Oxygen trapped by the titanium vacancy in titanium tantalum nitride TiTaN2 (I4_1/amd, tetragonal) was studied in r2SCAN+rVV10 on rescaled r2SCAN geometries (remark: not checked against measurements; the real crystal is probably full of vacancies, unlike this ideal one), where its log₁₀ c_v for 50% O trapping at 100 °C (c_v in vacancies per host atom) equals -12.7, its log₁₀ c_v for 50% O trapping at 400 °C (c_v in vacancies per host atom) equals -7.5 and its log₁₀ c_v for 50% O trapping at 800 °C (c_v in vacancies per host atom) equals -5.0.
Within r2SCAN+rVV10 on rescaled r2SCAN geometries, O trapped at a vacancy of C in Ti2CN (I41/amd) (remark: not checked against measurements; the lowest interstitial has a host atom off its site, which may take a high barrier to reach; in the undisturbed crystal it would dissolve less, bind to vacancies much more strongly and perhaps move faster; the lone vacancy reconstructs, with one N atom moved from its own site to a site of C) is found to have a log₁₀ c_v for 50% O trapping at 100 °C (c_v in vacancies per host atom) of -77.6, a log₁₀ c_v for 50% O trapping at 400 °C (c_v in vacancies per host atom) of -42.9 and a log₁₀ c_v for 50% O trapping at 800 °C (c_v in vacancies per host atom) of -26.8.